A neutral nitrogen interstitial defect (N_i) in Nb8Mn (space group I4/mmm, No. 139) (supercell of 27 atoms) was studied in PBEsol (remark: doubtful), where its density of states N(E) averaged over approximately EF ± 0.4 eV equals 0.914 states/eV per atom.

Within PBEsol, a neutral germanium-site vacancy (VGe) (site 2 of 2) in Si2CGe (space group Pmc21, No. 26) (supercell of 32 atoms) is found to have a density of states N(E) averaged over approximately EF ± 0.4 eV of 0.148 states/eV per atom.

Within EV93, silicon on the ruthenium site (SiRu) in orthorhombic RuB2 (Si doping level: 25%) is found to have a density of states N(E) averaged over approximately EF ± 0.4 eV of 0.335 states/eV per atom.

Within r2SCAN+SOC, bromine on the tellurium site (BrTe) in Zr6AlTe2 (space group P31m, No. 157) (1 out of 6) is found to have a density of states N(E) averaged over approximately EF ± 0.4 eV of 0.740 states/eV per atom.

Within PBEsol, a neutral tin-site vacancy (VSn) (site 3 of 6) in ordered Sn0.6Ge0.3Si0.1 (space group Cm, No. 8) (supercell of 30 atoms) is found to have a density of states N(E) averaged over approximately EF ± 0.4 eV of 0.283 states/eV per atom.

Zr substituting for Ti (site 4 of 4) in Hf2Ti4NbN7 (space group I4mm) (25% Zr) was studied in HSE06, where its density of states N(E) averaged over approximately EF ± 0.4 eV equals 0.317 states/eV per atom.

Bi substituting for Sn in CrSnO2 (space group P63/mmc) (1 in 8) was studied in LDA, where its density of states N(E) averaged over approximately EF ± 0.4 eV equals 0.212 states/eV per atom, its spin polarisation of the electronic states near the Fermi level equals 45.88 %, its net μ_spin per cell equals 23.56 μ_B and its largest local magnetic moment (spin contribution) equals 2.830 μ_B.

Within HSE06, a neutral He interstitial in Hf4SiN3 (space group P63/mmc) (64-atom cell) is found to have a density of states N(E) averaged over approximately EF ± 0.4 eV of 0.288 states/eV per atom.

Tin on the nickel site (SnNi) in Ti3NiS6 (space group P-31c, No. 163) (1 out of 4) was studied in HSE06, where its density of states N(E) averaged over approximately EF ± 0.4 eV equals 0.282 states/eV per atom.

Within PBEsol, Ga8N (space group I4/mmm, No. 139) is found to have a density of states N(E) averaged over approximately EF ± 0.4 eV of 0.361 states/eV per atom.

LaNb26C27 (space group Fm-3m, No. 225) was studied in HSE06, where its density of states N(E) averaged over approximately EF ± 0.4 eV equals 0.300 states/eV per atom.

Indium on the aluminum site (InAl) (site 2 of 2) in D022 NbAl3 (In doping level: 6.67%) was studied in PBEsol, where its density of states N(E) averaged over approximately EF ± 0.4 eV equals 0.186 states/eV per atom.

Within LDA, a neutral Sn-on-Si antisite (3-fold site) in GeSi2C2Sn (space group P63mc) (36-atom cell) is found to have a density of states N(E) averaged over approximately EF ± 0.4 eV of 0.133 states/eV per atom.

Within vdW-DF3-opt1, ScCoP (space group Pnma, No. 62) is found to have a density of states N(E) averaged over approximately EF ± 0.4 eV of 0.696 states/eV per atom.

A neutral hydrogen interstitial defect (H_i) in Zr3In2Al (space group P4/mmm, No. 123) (supercell of 24 atoms) was studied in TASK, where its density of states N(E) averaged over approximately EF ± 0.4 eV equals 0.503 states/eV per atom.

Phosphorus on the carbon site (PC) in SrMo2Si2C (space group P4/mmm, No. 123) (1 out of 4) was studied in HSE03, where its density of states N(E) averaged over approximately EF ± 0.4 eV equals 0.361 states/eV per atom.

ordered Be2Hf0.5Zr0.5 (space group C2/m, No. 12) was studied in OFR2, where its density of states N(E) averaged over approximately EF ± 0.4 eV equals 0.611 states/eV per atom.

Within HSE06, tin on the aluminum site (SnAl) (next to 4 N) in Al5N4As (space group Cm, No. 8) (1 out of 15) is found to have a density of states N(E) averaged over approximately EF ± 0.4 eV of 0.050 states/eV per atom.

Within SCAN+rVV10, bismuth on the antimony site (BiSb) in Ba3MnSb2O9 (space group P-3m1, No. 164) (1 out of 4) is found to have a density of states N(E) averaged over approximately EF ± 0.4 eV of 0.064 states/eV per atom, a spin polarisation of the electronic states near the Fermi level of 78.07 %, a net μ_spin per cell of 7.929 μ_B and a largest local magnetic moment (spin contribution) of 4.350 μ_B.

A neutral platinum-site vacancy (VPt) (next to 3 Pt) in La2Pt3Sn (space group P63/mmc, No. 194) (supercell of 36 atoms) was studied in PBEsol, where its density of states N(E) averaged over approximately EF ± 0.4 eV equals 0.663 states/eV per atom.

As substituting for Se (site 6 of 8) in TiVSn2Se8 (space group P1) (1 in 16) was studied in HSE06+D3(BJ), where its density of states N(E) averaged over approximately EF ± 0.4 eV equals 0.272 states/eV per atom, its spin polarisation of the electronic states near the Fermi level equals 19.29 %, its net μ_spin per cell equals 2.744 μ_B and its largest local magnetic moment (spin contribution) equals 1.810 μ_B.

HfZr4MoN6 (space group Pm, No. 6) was studied in HSE06, where its density of states N(E) averaged over approximately EF ± 0.4 eV equals 0.311 states/eV per atom.

Within GAM, cadmium on the lithium site (CdLi) in Li2CuAs (space group P-3m1, No. 164) (1 out of 36) is found to have a density of states N(E) averaged over approximately EF ± 0.4 eV of 0.083 states/eV per atom.

Aluminum on the zinc site (Al_Zn) in V2Ir3Zn (space group P4/mmm, No. 123) (1 out of 4) was studied in r2SCAN+D3(BJ), where its density of states N(E) averaged over approximately EF ± 0.4 eV equals 0.782 states/eV per atom.